Computed values

According to rev-vdW-DF2, the reaction TiCl4* + Si* → TiCl3* + SiCl* on Si/Ti-terminated C54-TiSi2(131) (axes a < b < c) (remark: this method puts whole depositions too far uphill) has a reaction energy E_rxn, non-interacting separate adsorbates of 0.02 eV. According to r2SCAN meta-GGA, C on Si's site with added H near the interface of SiO2 on Si(001) (3.8 Å into the Si from interface 1) (remark: one site in one model; shallow levels aren't counted) has a defect charge stable across the Si bandgap of 0.00 e. At the ωB97M-V/SMD//B3LYP-D4 level, the aqueous oxidation of the Si-Si bond of SiH(OH)-SiH2 in the ring SiH(OH)(SiH2)4 (a cluster model of amorphous silicon) by peracetic acid (with 3 extra water molecules treated explicitly, 1 mol L⁻¹ etchant, oxidation via a multistep mechanism) (remark: this method missed its lab check; the change with temperature is unreliable) shows a Gibbs free energy barrier at 80 °C (largest rise from the reactants or any preceding minimum) of 88.8 kJ/mol and a log10 of the reaction rate per bond in 1/s from the Eyring equation at 80 °C with 1 M etchant of -0.3. According to scalar-relativistic r2SCAN, an isolated pair of neutral F and Mg atoms (lowest electronic state found, the interaction energy over the bare nuclei's repulsion) (remark: not checked against measurements) has an interatomic screening function at 0.9 Å separation of 0.0266, an interatomic screening function at 1 Å separation of 0.0168, an interatomic screening function at 1.1 Å separation of 0.00927, an interatomic screening function at 1.2 Å separation of 0.00398, an interatomic screening function at 1.3 Å separation of 0.000380 and an interatomic screening function at 1.4 Å separation of -0.00203. At the r2SCAN-D4//ωB97X-D3(BJ) level, the gas-phase dissociative electron attachment e⁻ + HfCl3(OPh) → HfCl2(OPh)⁻ + Cl (remark: not checked against measurements) shows a thermochemical threshold at 0 K of 4.28 eV. According to DFT (PBEsol), rocksalt MgO (biaxially strained (001) film, ε = -1%, space group I4/mmm) (remark: not checked against measurements) has a lowest zone-centre optical mode frequency (16-atom cell, LO–TO splitting neglected) of 272 cm^-1 and a maximum zone-center optical frequency ω_max for the 16-atom cell excluding LO-TO splitting of 570 cm^-1. According to ωB97X-D3(BJ), gaseous TaCl5(py)⁺ (doublet, cation of: pentachloro(pyridine)tantalum) has a Hirshfeld atomic charge of Ta of 0.60 e, a least positive chlorine partial atomic charge (Hirshfeld) of -0.02 e, a most positive stockholder (Hirshfeld) charge of any Cl atom of 0.05 e, a Hirshfeld charge on the pyridine ligand of 0.36 e, a Hirshfeld spin on Ta of 0.01 and a lowest spin population on an individual chlorine atom from Hirshfeld analysis of 0.00. According to B3LYP-D4/C-PCM, the sixth transition state in the aqueous cleavage of the Si-N bond of Si(NH2)3-NHSiH3 (a cluster model of silicon nitride) by water (helped by ethylenediamine) (3 further explicit waters, etchant at 1 mol/L, associative path; at this point: Si-N breaks) has a Si-N bond distance (bond to the leaving group) of 2.523 Å and an imag. freq. (abs. value) of 125 cm^-1. At the r2SCAN on HSE06 geometries level, a N_O center in bixbyite indium sesquioxide (charge +3, spin 1, about C1 symmetry, nucleus: In with 5 O at 2.09 to 2.17 Å, 2.58 Å from the atom with the most spin) (remark: the isotropic part lacks core polarization) shows a ¹¹⁵In isotropic hyperfine constant of -31.6 MHz and an axial hyperfine parameter b for indium-115 (with A∥ = a + 2b) of 4.29 MHz. According to DFT-LDA, polar orthorhombic (Pca21) ZrO₂ with Si on 6.25% of the cation sites (ε = +1% (biaxial), (111) film, Zr₃₀Si₂O₆₄ SQS supercell, uniform P reversal, spacer and polar layers trading places) (remark: not checked against measurements; the polar phase is strongly distorted) has a barrier height for polarization switching of 13.8 meV per formula unit, an energy of the switched state relative to the initial state, with the dopant sites unchanged of 0.0 meV per formula unit and a Psp (half the switching charge along c) of 42.0 μC cm⁻². At the r2SCAN meta-GGA level, substitutional In on the Si site at the C core of the basal 90° Shockley partial dislocation in hexagonal SiC (carborundum) (P6₃mc) (4H polytype, Burgers vector 1/3⟨1-100⟩, line along ⟨11-20⟩, glide plane (0001), core structure: glide set, with the double-period reconstruction, one defect per 12.3 Å of line) (remark: not checked against measurements) shows a (0/-1) transition level above the bulk valence band maximum for the defect in bulk material of 0.22 eV. According to HSE06 on r2SCAN geometries, an O atom (bonded to 2 In and 1 Ga; to 3 In and 1 Ga without the defect; 2.99 Å from the defect) at an O vacancy holding one H (charge -1; as H on metal; the missing O was bonded to 2 In and 1 Ga; nearest metals In at 1.8 Å, Ga at 2.1 Å, In at 2.4 Å, In at 3.5 Å and Ga at 3.5 Å) in a-InGaZnO₄ (cooling rate 270 K/ps) (remark: such values missed their lab check; a learned potential made the glass; it may ionize in a larger cell; metals trap two of the electrons, and in HSE06 such forms are almost never as stable as charge +1) has a ¹⁷O QCC (C_Q) of 4.15 MHz. According to r2SCAN+rVV10, the band of the bend of OH bonded to Si (mixed with the Si-O stretch of OH bonded to Si; motion of the slab's own bonds; the 4th highest in wavenumber of 4 such; one mode per cell) at the reacting site before the step O-H* + SiMe3(NMe2) → O-SiMe2(NMe2)* + CH4 on amorphous SiO2 with 4.1 OH per nm² (1.5 nm² cell) (remark: one small patch, and a learned potential made the glass; less sure, as it couples to atoms that were held) has a fraction of the band's vibrational character from the assigned motion of 61 %. At the a collision-limit estimate on ωB97M-V//PBE0-D3(BJ) level, the gas-phase reaction ZnMe → Zn + Me (remark: not checked against measurements) shows a common logarithm of an upper bound on the high-pressure-limit rate constant in s⁻¹ at 200 °C of 7.8, a common logarithm of an upper bound on the high-pressure-limit rate constant in s⁻¹ at 300 °C of 9.1 and a common logarithm of an upper bound on the high-pressure-limit rate constant in s⁻¹ at 400 °C of 10.0. According to CCSD(T) with measured sublimation enthalpies, the reaction MoOCl4(g) + 3 SiH4(g) → Mo(s) + 2 SiCl2(g) + SiH3OH(g) + 4 H2(g) has a reaction enthalpy ΔH at T = 298 K of -1.66 eV. According to rev-vdW-DF2, the splitting of surface-bound Ti(N(CH₃)₂)(NH) into Ti(NH) and N(CH₃)₂ adsorbates on the nitrogen/titanium-terminated (100) face of TiN (remark: this method puts whole depositions too far uphill) has a reaction energy E_rxn, non-interacting separate adsorbates of 1.56 eV.